Calculated properties

## VTiZrN₃ [P3m1], C_{N} defect (next to 3 V and 3 Zr), 8.33% C-doped
DFT (PBEsol) results
remark: doubtful: the cells may differ in a second way, such as a distortion that only some of them made, so their differences needn't come from the stated change
density of states within about 0.4 eV of the Fermi level: 0.474 states/eV per atom

## AlNbO4 [C2/c], neutral H interstitial, 24-atom cell
DFT (PBEsol) results
net spin moment of the cell: 1 μB

## PtZrSe₄ [C2/m], free-standing 2D crystal, number of layers: 2
r2SCAN+D3(BJ) results
electron affinity: 4.81 eV

## Zr5Ta3C4 [Cm]
r2SCAN meta-GGA results
volume: 15.9 Å³ per atom

## GaAl₂InAs₂Sb₂ [Cm]
N12 results
bulk modulus: 56 GPa

## Fe5Si3 [P63/mcm], Pt substituting for Fe (15-fold site), 1 in 20
DFT (PBEsol) results
substitution energy: -0.27 eV

## (101)-oriented Ta₄GeSi surface [P4/mcc], d_slab = 3.9 Å
r2SCAN meta-GGA results
mean distance to the nearest neighbour: 2.587 Å
distance between the film's outermost nuclei: 2.764 Å
shortest distance between two atoms: 2.504 Å

## Sn₃GeO₈ [Pmmm], V_{O}× defect (site 1 of 4), 24-atom supercell, referenced to the pure elements
SCAN results
remark: doubtful: it includes the strain energy of another functional's geometry
formation energy: 4.68 eV

## (110)-oriented L21 Ru₂TiSi surface, d_slab = 6.3 Å
HISS results
work function: 4.37 eV

## (100)-oriented Ag₂BaBSe₄ surface [I4̄2m], d_slab = 10.2 Å
HSE06 hybrid DFT results
density of states within about 0.2 eV of the Fermi level: 0.289 states/eV per atom

## HgRhIr₂La₂ [C2/m]
HSE06 hybrid DFT results
volume: 20.0 Å³ per atom

## (112̄0)-oriented InAuSb surface [P3m1], d_slab = 6.1 Å
HSE06 hybrid DFT results
work function: 4.53 eV

## RbTlI2 [R3m], (11-20) surface, 14.7 Å film
DFT (PBEsol) results
ionization energy: 5.04 eV

## RuNa₄H₆ [R3̄c]
BLYP results
calculated widest gap near the Fermi level: 2.100 eV
calculated gap between filled and empty levels: 2.100 eV

## NiIr₂La₂ [C2/m], Hᵢ× defect, 30-atom supercell, referenced to the pure elements
optB88-vdW results
remark: doubtful: it includes the strain energy of another functional's geometry
formation energy: -0.16 eV

## AcZnPO [P4/nmm], (100) surface, 14.3 Å film
mBEEF results
calculated band gap: 1.40 eV

## PNO [P32], As substituting for P, 1 in 18
DFT-LDA results
remark: doubtful: it includes the strain energy of another functional's geometry
substitution energy: 3.87 eV

## (100)-oriented SnPb₄Se₂Te₃ surface [I4mm], d_slab = 6.7 Å
DFT (PBEsol) results
electron affinity: 4.19 eV

## (010)-oriented CoFe₃Mn surface [Imm2], d_slab = 7.0 Å
r2SCAN meta-GGA results
remark: doubtful: the result may owe much to the strain of another method's geometry
largest spin moment on one atom: 3.705 μB

## Bi₂AuAgSr₂ [P4̄m2]
SevenNet-l3i5 (machine-learned potential) results
volume: 31.0 Å³ per atom

## (112̄0)-oriented HfYP₂ surface [R3̄m], d_slab = 7.6 Å
WC results
work function: 3.50 eV

## Ga₂Al₂₂Hf₉Sc₃ [P1], intermediate pair
DFT (PBEsol) results
remark: doubtful: the reference from which the result counts may be unsound
interaction energy of the pair (negative for attraction): -0.009 eV

## Al₄GaInSb₄As₂ [Cm]
r2SCAN+D3(BJ) results
remark: doubtful: it includes the strain energy of another functional's geometry
energy of mixing from InGaAl4Sb6 and InGaAl4As6 in the Cm structure: 32.31 meV/atom

## (100)-oriented Al₂Cu₂Ca surface [P4/nmm], d_slab = 4.1 Å
MS-PBEl results
remark: doubtful: it includes the strain energy of another functional's geometry
surface energy: 1.12 J/m²